Computed values

Formula; Symmetry; Functional; Result
alpha-bismuth tantalate; -; r2SCANh; "optical permittivity ε_opt 5.05; lowest zone-center optical phonon frequency 30 1/cm; highest zone-centre phonon wavenumber with the longitudinal-optical (LO) correction 918 1/cm"
IO₆PrSr; P-31c; r2SCAN0; "optical permittivity ε_opt 3.02; lowest zone-center optical phonon frequency -70 1/cm; highest zone-centre phonon wavenumber with the longitudinal-optical (LO) correction 781 1/cm"
Ba₂O₁₂Rb₃ReSiW; P-1; r2SCAN0; "optical permittivity ε_opt 2.46; lowest zone-center optical phonon frequency 28 1/cm; highest zone-centre phonon wavenumber with the longitudinal-optical (LO) correction 1057 1/cm"
chalcopyrite BCuTe₂; -; HSE06+D3; "optical permittivity ε_opt 9.64; lowest zone-center optical phonon frequency 68 1/cm; highest zone-centre phonon wavenumber with the longitudinal-optical (LO) correction 583 1/cm"
calcium silicon nitride; Pna2₁; DFT-r2SCAN; "optical permittivity ε_opt 4.48; lowest zone-center optical phonon frequency 118 1/cm; highest zone-centre phonon wavenumber with the longitudinal-optical (LO) correction 1025 1/cm"
Mg₂O₈Ti₃; P-1; PBE0; "optical permittivity ε_opt 4.19; lowest zone-center optical phonon frequency 122 1/cm; highest zone-centre phonon wavenumber with the longitudinal-optical (LO) correction 869 1/cm"
CN₃P; I2₁2₁2₁; DFT-HSE06; "optical permittivity ε_opt 2.66; lowest zone-center optical phonon frequency 62 1/cm; highest zone-centre phonon wavenumber with the longitudinal-optical (LO) correction 2411 1/cm"
brannerite-type magnesium metavanadate; -; r2SCAN+U; "optical permittivity ε_opt 4.69; lowest zone-center optical phonon frequency 158 1/cm; highest zone-centre phonon wavenumber with the longitudinal-optical (LO) correction 1012 1/cm; lowest polar transverse optical phonon frequency ωTO 179 1/cm; birefringence in the static limit 1.59"
GdHf₂O₆Rb; Cmc2₁; HSE06, on the structure from r2SCAN; optical permittivity ε_opt 3.96
Ba₃NiO₄; R-3; HSE06, on the structure from r2SCAN+U; optical permittivity ε_opt 3.92
F₅ISr; Cm; PBE0; "optical permittivity ε_opt 2.65; lowest zone-center optical phonon frequency 42 1/cm; highest zone-centre phonon wavenumber with the longitudinal-optical (LO) correction 561 1/cm"
Cs₂LiO₄Ta; Pm-3n; PBE0; "optical permittivity ε_opt 2.35; lowest zone-center optical phonon frequency -35 1/cm; highest zone-centre phonon wavenumber with the longitudinal-optical (LO) correction 875 1/cm"
LaN₂O₄SrTaZr; Pc; DFT-HSE06; "optical permittivity ε_opt 5.57; lowest zone-center optical phonon frequency 59 1/cm; highest zone-centre phonon wavenumber with the longitudinal-optical (LO) correction 965 1/cm"
NaHoF4; I41/a; r2SCAN0; "optical permittivity ε_opt 2.07; lowest zone-center optical phonon frequency 14 1/cm; highest zone-centre phonon wavenumber with the longitudinal-optical (LO) correction 491 1/cm"
Pb4Zr3TiO12; Pm; DFT-HSE06; "optical permittivity ε_opt 5.24; lowest zone-center optical phonon frequency 30 1/cm; highest zone-centre phonon wavenumber with the longitudinal-optical (LO) correction 781 1/cm"
La₂O₈Si₂Sr; R-3m; DFT-r2SCAN; optical permittivity ε_opt 3.78